an O vacancy with added Cl near the interface of amorphous Al2O3 on amorphous InGaZnO4, 0.2 Å into the amorphous InGaZnO4 from interface 1 / HSE06 (remark: one site in one model; not checked against measurements) / binding energy Eb referenced to an isolated Cl atom, positive for a bound state, with the defect charge unchanged at +1 3.46 eV
oxygen vacancy with incorporated chlorine near the interface between amorphous SiO2 and the amorphous InGaZnO4 beneath it, d_int = 6.4 Å (in a-InGaZnO4, from interface #1) / HSE06 (remark: one site in one model; not checked against measurements) / binding energy Eb referenced to an isolated Cl atom, positive for a bound state, with the defect charge unchanged at +1 3.71 eV